First-principles data

At the RPBE on r2SCAN geometries level, Zn-for-Ta substitution in amorphous Ir45Ta55 (mean over sites) (remark: not checked against measurements; a learned potential made the glass; only 2 sites gave a value) shows a substitution energy with bulk Zn and bulk Ta as reference states of 0.46 eV.
At the r2SCAN+rVV10 on rescaled rev-vdW-DF2 geometries level, Sb in place of one Si atom in the top plane of the Si/Ti-terminated Ti5Si3(0001) surface (remark: the same calculation in rev-vdW-DF2 missed its lab check on pure metals; the slab may have a lower magnetic state) shows a reaction energy of Sb-for-Si substitution by SbH3 gas, with 3/2 H2(g) and solid Si as by-products of -2.05 eV and a ΔE_seg (this site minus the equivalent site at 5.1 Å depth) of -1.65 eV.
At the r2SCAN+rVV10 on rescaled rev-vdW-DF2 geometries level, Si-terminated PtSi(011) with one Si atom in the surface plane replaced by Pd (axes b < a < c) (remark: the same calculation in rev-vdW-DF2 missed its lab check on pure metals) shows a substitution energy of Pd for Si relative to bulk Pd and bulk Si of 0.79 eV and a ΔE_seg (this site minus the equivalent site at 5.1 Å depth) of -0.17 eV.
According to PBEsol on r2SCAN geometries, Si on Zr's site in amorphous ZrB2 (mean over sites) (remark: not checked against measurements; a learned potential made the glass) has a substitution energy with bulk Si and bulk Zr as reference states of 2.85 eV.
At the rev-vdW-DF2 level, a stepped Rh(211) slab with one Pd-for-Rh substitution in its topmost atomic plane (remark: this method missed its lab check on pure metals) shows a substitution energy of Pd for Rh relative to bulk Pd and bulk Rh of -0.41 eV and a ΔE_seg (this site minus the equivalent site at 4.5 Å depth) of -0.71 eV.
At the rev-vdW-DF2 level, a single Zr impurity on a subsurface Ni site 5.2 Å deep in ferromagnetic Ni(100) (remark: this method missed its lab check on pure metals) shows an E_sub (Zr from Zr(s), Ni to FM Ni(s)) of -0.97 eV.
According to RPBE on rescaled rev-vdW-DF2 geometries, the RuAl(110) slab with one Sb atom substituted at the Ru site 4.2 Å below its Al/Ru-terminated surface (remark: the same calculation in rev-vdW-DF2 missed its lab check on pure metals) has a reaction energy of Sb-for-Ru substitution by SbH3 gas, with 3/2 H2(g) and solid Ru as by-products of 0.75 eV.
According to r2SCAN+rVV10 on rescaled rev-vdW-DF2 geometries, Si-terminated CoSi2(111) with one Si atom in the surface plane replaced by Pd (remark: the same calculation in rev-vdW-DF2 missed its lab check on pure metals; the thin clean slab is slightly more stable with its upper planes slid) has a substitution energy of Pd for Si relative to bulk Pd and bulk Si of 1.17 eV and a ΔE_seg (this site minus the equivalent site at 6.1 Å depth) of 0.13 eV.
At the PBEsol on r2SCAN geometries level, Be-for-W substitution in amorphous Ni55W45 (mean over sites) (remark: not checked against measurements; a learned potential made the glass; only 1 site gave a value) shows a substitution energy with bulk Be and bulk W as reference states of 0.19 eV.
According to BEEF-vdW on rescaled rev-vdW-DF2 geometries, the Si/Ti-terminated (131) surface of C54-type TiSi2 containing one Sc-on-Ti point defect 2.8 Å deep (axes a < b < c) (remark: the same calculation in rev-vdW-DF2 missed its lab check on pure metals) has a substitution energy of Sc for Ti relative to bulk Sc and bulk Ti of 0.75 eV and a ΔE_seg (this site minus the equivalent site at 4.6 Å depth) of 0.00 eV.
At the rev-vdW-DF2 level, substitutional Nb at the Si site 2.1 Å below the Ru/Si-terminated CsCl-type RuSi(110) surface (remark: this method missed its lab check on pure metals) shows a substitution energy of Nb for Si relative to bulk Nb and bulk Si of 0.21 eV and a ΔE_seg (this site minus the equivalent site at 4.2 Å depth) of -0.33 eV.
According to RPBE on r2SCAN geometries, Na-for-Ti substitution in amorphous Ti47N33O20 (mean over sites) (remark: not checked against measurements; a learned potential made the glass) has a substitution energy with bulk Na and bulk Ti as reference states of 2.44 eV.
At the r2SCAN+rVV10 on rescaled rev-vdW-DF2 geometries level, platinum incorporated at one Al lattice site 5.7 Å beneath the NiAl(100) surface (Al-terminated) (remark: the same calculation in rev-vdW-DF2 missed its lab check on pure metals; the clean slab may be magnetic) shows a substitution energy of Pt for Al relative to bulk Pt and bulk Al of 0.84 eV.
According to DFT-r2SCAN, Bi-for-Ta substitution in amorphous Ta75Si25 (mean over sites) (remark: not checked against measurements; a learned potential made the glass) has a substitution energy with bulk Bi and bulk Ta as reference states of 2.79 eV.
According to r2SCAN+rVV10 on rescaled rev-vdW-DF2 geometries, Co in place of one Cu atom 1.8 Å below the Cu(100) surface (remark: the same calculation in rev-vdW-DF2 missed its lab check on pure metals; its moment differs between functionals, so its structure may too; a lower magnetic state may have been missed) has a substitutional formation energy referenced to ferromagnetic solid Co and to solid Cu of 0.55 eV.
At the r2SCAN+rVV10 on rescaled rev-vdW-DF2 geometries level, a single Ag-for-Ni substitution 0.1 Å under the mixed Ni–Si termination of NiSi(010) (axes b < a < c) (remark: the same calculation in rev-vdW-DF2 missed its lab check on pure metals) shows an E_sub (Ag from Ag(s), Ni to FM Ni(s)) of 0.76 eV and a ΔE_seg (this site minus the equivalent site at 5.0 Å depth) of -1.75 eV.